Computed values

Within PBE, CoPt3GeSi3 in Pm (biaxially strained by -2% in the (010) plane) is found to have a density of states N(E) averaged over approximately EF ± 0.2 eV of 0.280 states/eV per atom, an energy relative to the unstrained structure of 8.578 meV/atom and a mean in-plane stress σ∥ (positive = tensile) of -4.610 GPa.

RbAu2Br3 in Cmcm (at the lattice parameters of CsAu2Br3) was studied in PBE, where its calculated minimum direct band gap equals 1.438 eV.

AuIn4 in Ccce (biaxially strained by +2% in the (010) plane) was studied in LDA, where its density of states N(E) averaged over approximately EF ± 0.2 eV equals 0.397 states/eV per atom.

Within PBE, a sheet of BiSb3S3Te3 (in-plane strain: +6%, biaxial) (remark: doubtful) is found to have an IP of 5.17 eV.